Simulation summary

- a rearranged form of bare monoclinic HfO2(001), after adsorbing 8.5 HF per nm², 1.05 nm² cell: r²SCAN+rVV10 (remark: a rebuilt layer, which a real surface needn't reach) mean Bader charge before the modification (surface Hf bonded to 2 F of the added atoms) 2.65 e, mean Bader charge after the modification (surface Hf bonded to 2 F of the added atoms) 2.79 e, mean length of the intact back bonds to O before the modification (surface Hf bonded to 2 F of the added atoms) 2.069 Å, mean length of the intact back bonds to O after the modification (surface Hf bonded to 2 F of the added atoms) 2.151 Å
- Br/RuAl(110) with 1.0 Br atoms nm⁻² adsorbed on the originally clean surface, 1.00 nm² cell: r²SCAN+rVV10 (remark: r2SCAN+rVV10's magnetism here may be an artefact) mean Bader charge before the modification (surface Ru bonded to 1 Br of the added atoms) -1.83 e, mean Bader charge after the modification (surface Ru bonded to 1 Br of the added atoms) -1.59 e, mean length of the intact back bonds to Al before the modification (surface Ru bonded to 1 Br of the added atoms) 2.577 Å, mean length of the intact back bonds to Al after the modification (surface Ru bonded to 1 Br of the added atoms) 2.609 Å
- H-covered Al(111) at a coverage of 29.0 H atoms/nm², starting from the clean surface, 0.83 nm² cell: r²SCAN+rVV10 (remark: a rebuilt layer, which a real surface needn't reach) mean Bader charge before the modification (lifted surface Al bonded to 4 H of the added atoms) 0.01 e, mean length of the intact back bonds to Al before the modification (lifted surface Al bonded to 4 H of the added atoms) 2.820 Å, mean length of the intact back bonds to Al after the modification (lifted surface Al bonded to 4 H of the added atoms) 2.721 Å
- initially bare Cu(100), after adsorbing 11.8 Cl per nm², 1.01 nm² cell: r²SCAN+rVV10 (remark: a rebuilt layer, which a real surface needn't reach) mean Bader charge before the modification (surface Cu bonded to 2 Cl of the added atoms) -0.02 e, mean Bader charge after the modification (surface Cu bonded to 2 Cl of the added atoms) 0.29 e, mean length of the intact back bonds to Cu before the modification (surface Cu bonded to 2 Cl of the added atoms) 2.498 Å, mean length of the intact back bonds to Cu after the modification (surface Cu bonded to 2 Cl of the added atoms) 2.529 Å
- initially bare monoclinic ZrO2(-111), after adsorbing 3.0 HBr per nm², 1.33 nm² cell: r²SCAN+rVV10 (remark: a rebuilt layer, which a real surface needn't reach) mean Bader charge before the modification (surface O bonded to 1 H of the added atoms) -1.22 e, mean Bader charge after the modification (surface O bonded to 1 H of the added atoms) -1.29 e, mean length of the intact back bonds to Zr before the modification (surface O bonded to 1 H of the added atoms) 1.979 Å, mean length of the intact back bonds to Zr after the modification (surface O bonded to 1 H of the added atoms) 2.164 Å
- Si(100)-(2×1) slab with one H per dimer atom, after 5.1 HCl molecules per nm² are adsorbed, 1.18 nm² cell: r²SCAN+rVV10 (remark: a rebuilt layer, which a real surface needn't reach) mean Bader charge before the modification (surface Si bonded to 1 H of the added atoms) 0.45 e, mean Bader charge after the modification (surface Si bonded to 1 H of the added atoms) 1.30 e, mean length of the intact back bonds to Si before the modification (surface Si bonded to 1 H of the added atoms) 2.359 Å, mean length of the intact back bonds to Si after the modification (surface Si bonded to 1 H of the added atoms) 2.349 Å
- HBr-adsorbed AlN(10-10) (surface density 1.1 HBr nm⁻², no preadsorbed species), 0.93 nm² cell: r²SCAN+rVV10 mean Bader charge before the modification (surface Al bonded to 1 Br of the added atoms) 2.43 e, mean Bader charge after the modification (surface Al bonded to 1 Br of the added atoms) 2.48 e, mean length of the intact back bonds to N before the modification (surface Al bonded to 1 Br of the added atoms) 1.810 Å, mean length of the intact back bonds to N after the modification (surface Al bonded to 1 Br of the added atoms) 1.886 Å
- initially bare rutile TiO2(110), after adsorbing 0.9 HBr per nm², 1.15 nm² cell: r²SCAN+rVV10 (remark: sensitive to the slab's thickness) mean Bader charge before the modification (surface Ti bonded to 1 Br of the added atoms) 2.33 e, mean Bader charge after the modification (surface Ti bonded to 1 Br of the added atoms) 2.29 e, mean length of the intact back bonds to O before the modification (surface Ti bonded to 1 Br of the added atoms) 1.911 Å, mean length of the intact back bonds to O after the modification (surface Ti bonded to 1 Br of the added atoms) 1.993 Å
- initially bare α-Al2O3(0001), after replacing 10.2 O per nm² by 2 F each, 1.37 nm² cell: r²SCAN+rVV10 (remark: a rebuilt layer, which a real surface needn't reach) mean Bader charge before the modification (surface Al bonded to 2 F of the added atoms) 2.60 e, mean Bader charge after the modification (surface Al bonded to 2 F of the added atoms) 2.61 e, mean length of the intact back bonds to O before the modification (surface Al bonded to 2 F of the added atoms) 1.916 Å, mean length of the intact back bonds to O after the modification (surface Al bonded to 2 F of the added atoms) 1.891 Å
- (010) surface of β-Ga2O3, hydroxylated with 5.8 terminal and 5.8 bridging OH groups per nm², following replacement of 8.7 of these groups per nm² with fluorine atoms, 1.37 nm² cell: r²SCAN+rVV10 (remark: a rebuilt layer, which a real surface needn't reach) mean Bader charge before the modification (surface Ga bonded to 2 F of the added atoms) 1.98 e, mean Bader charge after the modification (surface Ga bonded to 2 F of the added atoms) 2.07 e, mean length of the intact back bonds to O before the modification (surface Ga bonded to 2 F of the added atoms) 1.943 Å, mean length of the intact back bonds to O after the modification (surface Ga bonded to 2 F of the added atoms) 1.938 Å
- HF-treated bixbyite In2O3(111) (bare before treatment, 6.8 HF/nm² adsorbed), 1.78 nm² cell: r²SCAN+rVV10 (remark: a rebuilt layer, which a real surface needn't reach) mean Bader charge before the modification (lifted surface O bonded to 2 H of the added atoms) -1.26 e, mean Bader charge after the modification (lifted surface O bonded to 2 H of the added atoms) -1.22 e, mean length of the intact back bonds to In before the modification (lifted surface O bonded to 2 H of the added atoms) 2.153 Å, mean length of the intact back bonds to In after the modification (lifted surface O bonded to 2 H of the added atoms) 2.235 Å
- originally pristine β-phase Si3N4(10-10) surface that has adsorbed 6.8 HCl per square nanometer, 1.32 nm² cell: r²SCAN+rVV10 (remark: a rebuilt layer, which a real surface needn't reach) mean Bader charge before the modification (surface N bonded to 1 H of the added atoms) -2.32 e, mean Bader charge after the modification (surface N bonded to 1 H of the added atoms) -2.02 e, mean length of the intact back bonds to Si before the modification (surface N bonded to 1 H of the added atoms) 1.663 Å, mean length of the intact back bonds to Si after the modification (surface N bonded to 1 H of the added atoms) 1.704 Å
- slab of Si0.5Ge0.5(100)-(2×1) with each dimer atom's dangling bond saturated by one Cl and a further 6.5 O atoms adsorbed per nm², 1.23 nm² cell: r²SCAN+rVV10 (remark: a rebuilt layer, which a real surface needn't reach; one random arrangement of the alloy) mean Bader charge before the modification (surface Ge bonded to 1 O of the added atoms) 0.34 e, mean Bader charge after the modification (surface Ge bonded to 1 O of the added atoms) 0.97 e, mean length of the intact back bonds to Ge, Si before the modification (surface Ge bonded to 1 O of the added atoms) 2.423 Å, mean length of the intact back bonds to Ge, Si after the modification (surface Ge bonded to 1 O of the added atoms) 2.406 Å
- N/NiAl(110) with 17.3 N atoms nm⁻² adsorbed on the originally clean surface, 0.92 nm² cell: r²SCAN+rVV10 (remark: a rebuilt layer, which a real surface needn't reach) mean Bader charge before the modification (surface Al bonded to 4 N of the added atoms) 1.51 e, mean Bader charge after the modification (surface Al bonded to 4 N of the added atoms) 2.49 e, mean length of the intact back bonds to Ni before the modification (surface Al bonded to 4 N of the added atoms) 2.510 Å, mean length of the intact back bonds to Ni after the modification (surface Al bonded to 4 N of the added atoms) 2.806 Å
- a rearranged form of amorphous SiO2 with free OH, after adsorbing 5.5 HF per nm², 1.45 nm² cell: r²SCAN+rVV10 (remark: a rebuilt layer, which a real surface needn't reach; one patch of a glass that a learned potential made) mean Bader charge before the modification (surface O bonded to 1 H of the added atoms) -1.66 e, mean Bader charge after the modification (surface O bonded to 1 H of the added atoms) -1.49 e, mean length of the intact back bonds to Si before the modification (surface O bonded to 1 H of the added atoms) 1.656 Å, mean length of the intact back bonds to Si after the modification (surface O bonded to 1 H of the added atoms) 1.617 Å
- 4H-SiC(0001), with one H on each top Si atom, after adsorbing 2.0 HCl per nm², 0.98 nm² cell: r²SCAN+rVV10 (remark: a rebuilt layer, which a real surface needn't reach; on the hexagonally stacked one of this polytype's two terraces) mean Bader charge before the modification (lifted surface Si bonded to 1 H of the added atoms) 2.87 e, mean Bader charge after the modification (lifted surface Si bonded to 1 H of the added atoms) 2.08 e
- amorphous InGaZnO4 slab with 15.5 H adatoms per nm² on its originally bare surface, 1.16 nm² cell: r²SCAN+rVV10 (remark: a rebuilt layer, which a real surface needn't reach; electrons probably enter the slab's conduction band, so it's sensitive to the cell and method; one patch of a glass that a learned potential made) mean Bader charge before the modification (surface Zn bonded to 1 H of the added atoms) 1.28 e, mean Bader charge after the modification (surface Zn bonded to 1 H of the added atoms) 1.19 e, mean length of the intact back bonds to O before the modification (surface Zn bonded to 1 H of the added atoms) 1.900 Å, mean length of the intact back bonds to O after the modification (surface Zn bonded to 1 H of the added atoms) 1.989 Å
- Cl-covered Ir(111) at a coverage of 11.8 Cl atoms/nm², starting from the clean surface, 0.76 nm² cell: r²SCAN+rVV10 (remark: a rebuilt layer, which a real surface needn't reach) mean Bader charge before the modification (lifted surface Ir bonded to 5 Cl of the added atoms) -0.07 e, mean Bader charge after the modification (lifted surface Ir bonded to 5 Cl of the added atoms) 0.94 e
- S-covered Ni(111) at a coverage of 19.2 S atoms/nm², starting from the clean surface, 0.62 nm² cell: r²SCAN+rVV10 (remark: a rebuilt layer, which a real surface needn't reach; its electronic state is in doubt) mean Bader charge before the modification (lifted surface Ni bonded to 3 S of the added atoms) -0.04 e, mean Bader charge after the modification (lifted surface Ni bonded to 3 S of the added atoms) 0.48 e, mean length of the intact back bonds to Ni before the modification (lifted surface Ni bonded to 3 S of the added atoms) 2.450 Å, mean length of the intact back bonds to Ni after the modification (lifted surface Ni bonded to 3 S of the added atoms) 2.642 Å
- HF-adsorbed MgO(100) (surface density 2.8 HF nm⁻², no preadsorbed species), 1.41 nm² cell: r²SCAN+rVV10 (remark: a rebuilt layer, which a real surface needn't reach) mean Bader charge before the modification (lifted surface Mg bonded to 4 F of the added atoms) 1.74 e, mean Bader charge after the modification (lifted surface Mg bonded to 4 F of the added atoms) 1.78 e, mean length of the intact back bonds to O before the modification (lifted surface Mg bonded to 4 F of the added atoms) 2.098 Å, mean length of the intact back bonds to O after the modification (lifted surface Mg bonded to 4 F of the added atoms) 1.947 Å
- Cl-covered Mo(100) at a coverage of 2.5 Cl atoms/nm², starting from the clean surface, 0.79 nm² cell: r²SCAN+rVV10 (remark: r2SCAN+rVV10's magnetism here may be an artefact) mean Bader charge before the modification (surface Mo bonded to 1 Cl of the added atoms) -0.10 e, mean Bader charge after the modification (surface Mo bonded to 1 Cl of the added atoms) 0.23 e, mean length of the intact back bonds to Mo before the modification (surface Mo bonded to 1 Cl of the added atoms) 2.713 Å, mean length of the intact back bonds to Mo after the modification (surface Mo bonded to 1 Cl of the added atoms) 2.821 Å
- TiN(111), with a full layer of O in the places of the next N, after adsorbing 12.9 Cl per nm², 0.93 nm² cell: r²SCAN+rVV10 (remark: a rebuilt layer, which a real surface needn't reach) mean Bader charge before the modification (surface Ti bonded to 1 Cl of the added atoms) 2.09 e, mean Bader charge after the modification (surface Ti bonded to 1 Cl of the added atoms) 2.12 e, mean length of the intact back bonds to N, O before the modification (surface Ti bonded to 1 Cl of the added atoms) 2.058 Å, mean length of the intact back bonds to N, O after the modification (surface Ti bonded to 1 Cl of the added atoms) 2.091 Å
- initially bare diamond(100), with symmetric dimers (2×1), after adsorbing 23.7 H per nm², 1.01 nm² cell: r²SCAN+rVV10 (remark: a rebuilt layer, which a real surface needn't reach; r2SCAN+rVV10's magnetism here may be an artefact) mean Bader charge before the modification (lifted surface C bonded to 3 H of the added atoms) -0.04 e, mean Bader charge after the modification (lifted surface C bonded to 3 H of the added atoms) 0.03 e